Calculated properties

compound	symmetry	system	method	remark	result
Ni5Al3	Cmmm, #65	randomly distributed Al vacancies, 6.2 defects per 100 lattice sites, i.e. 17% of the Al sublattice	LDA on PBEsol geometries	-	N(EF) 0.38 states/(eV atom)
RhAl	Pm-3m, #221	suspended 1.84 nm diameter [100]-oriented nanowire, wire stoichiometry Al30Rh30, 60 atoms in the 1D unit cell	r2SCAN	-	N(EF) 0.178 states/(eV atom)
IrAl	Pm-3m	randomly placed Ir vacancies, 6.1 per 100 lattice sites, or 12% of the Ir sites	r²SCAN on PBEsol geometries	-	N(EF) 0.18 states/(eV atom)
Ag	Fm-3m	free-standing 0.46 nm diameter [100] nanowire, 4 atoms per repeat	r2SCAN	-	N(EF) 0.589 states/(eV atom)
WSi2	I4/mmm	free-standing 1.65 nm diameter [110] nanowire, 72 atoms per repeat, as W24Si48	RPBE on rescaled r²SCAN geometries	functionals differ widely on its moments; its moments gain little, and may vanish with more k-points	N(EF) 0.499 states/(eV atom)
Cu	Fm-3m, #225	freestanding 3.1-nm-thick (111)-oriented thin film, thickness: 15 atomic layers, adsorbate: N (ordered, top side only), coverage: 9 atoms/nm²	PBEsol on rescaled r²SCAN geometries	-	electronic density of states D(EF) per atom of the conducting material 0.320 states/(eV atom)
Ir	Fm-3m, #225	freestanding 0.68-nm-thick (110)-oriented thin film, thickness: 5 atomic layers, adsorbate: F (ordered, top side only), coverage: 9.5 atoms/nm²	RPBE on rescaled r²SCAN geometries	functionals differ widely on its moments	electronic density of states D(EF) per atom of the conducting material 1.62 states/(eV atom)
Ni2Si	Pnma, #62	freestanding 0.49-nm-thick (100)-oriented thin film, 12 atomic planes, both surfaces truncated at the Ni plane 0.63 Å above the next Ni plane	PBEsol on rescaled r²SCAN geometries	-	N(EF) 0.804 states/(eV atom)
TaN	P-6m2, #187	randomly distributed O_N substitutional defects, 2.9 defects per 100 lattice sites, i.e. 6% of the N sublattice	LDA on PBEsol geometries	-	N(EF) 0.065 states/(eV atom)
Mo3Al	Pm-3n, #223	randomly distributed Mo_Al substitutional defects, 12.0 defects per 100 lattice sites, i.e. 48% of the Al sublattice	LDA on PBEsol geometries	-	N(EF) 0.62 states/(eV atom)
Os	P63/mmc, #194	suspended 1.24 nm diameter [0001]-oriented nanowire, 37-atom repeat unit	PBEsol on rescaled r²SCAN geometries	functionals differ widely on its moments	N(EF) 1.34 states/(eV atom)
NiAl	Pm-3m	randomly placed Al vacancies, 11.8 per 100 lattice sites, or 24% of the Al sites	LDA on PBEsol geometries	many defects may have changed form on relaxing; not fully relaxed	N(EF) 0.53 states/(eV atom)
Pd2Si	P-62m, #189	chemical (antisite) disorder, long-range atomic order 0.90, ordered limit 1, random limit 0	PBEsol	a cell changed shape, which a film might not allow	N(EF) 0.22 states/(eV atom); energy per atom relative to the perfect crystal 0.073 eV per atom
Mo	Im-3m, #229	suspended 1.26 nm diameter [100]-oriented nanowire, 25-atom repeat unit	PBEsol + non-self-consistent spin-orbit coupling on rescaled r²SCAN geometries	-	N(EF) 1.08 states/(eV atom)
Ru80C20 in amorphous form	-	melt-and-quench method	LDA on PBEsol geometries	not fully relaxed; a learned potential made the glass	electronic density of states at the Fermi energy 0.88 states/(eV atom)
NiSi2	Fm-3m, #225	freestanding 1.24-nm-thick (111)-oriented thin film, 12-atomic-layer slab, Si-terminated on both sides, unrelaxed spacing of 0.78 Å to the subsurface Ni layer, ordered F adlayer of 8 atoms/nm² on the top surface	PBEsol on rescaled r²SCAN geometries	-	electronic density of states D(EF) per atom of the conducting material 0.238 states/(eV atom)
NiSi	Pnma, #62	freestanding 1.28-nm-thick (100)-oriented thin film, 20 atomic planes, both surfaces ending in Si 0.87 Å above the adjacent Ni plane as cut	PBEsol on rescaled r²SCAN geometries	-	N(EF) 0.440 states/(eV atom)
TiSi2	Fddd, #70	randomly distributed C interstitials, c = 11.9/100 per lattice site	PBEsol	a cell changed shape, which a film might not allow	N(EF) 0.34 states/(eV atom)
Al3Ni	Pnma, #62	randomly distributed Ni_Al substitutional defects, 6.2 defects per 100 lattice sites, i.e. 8% of the Al sublattice	LDA on PBEsol geometries	the lattice partly rebuilt itself on relaxing; a cell changed shape, which a film might not allow	N(EF) 0.35 states/(eV atom)
CoSi2	Fm-3m, #225	randomly distributed P_Si substitutional defects, 2.9 defects per 100 lattice sites, i.e. 4% of the Si sublattice	LDA on PBEsol geometries	-	N(EF) 0.30 states/(eV atom)
PtAl	P213, #198	freestanding 0.69-nm-thick (110)-oriented thin film, 12-layer slab, Al-terminated on both sides, surface layer 0.65 Å above the next Al/Pt layer before relaxation	PBEsol on rescaled r²SCAN geometries	-	N(EF) 0.553 states/(eV atom)
Mo2N	I41/amd, #141	randomly distributed H_N substitutional defects, 12.0 defects per 100 lattice sites, i.e. 36% of the N sublattice	LDA on PBEsol geometries	the perfect host distorts too; even the perfect host changes shape in PBEsol, so it may not keep this structure	N(EF) 0.53 states/(eV atom)
Rh	Fm-3m	randomly placed interstitial N atoms, 5.8 per 100 lattice sites	r²SCAN on PBEsol geometries	-	N(EF) 1.3 states/(eV atom)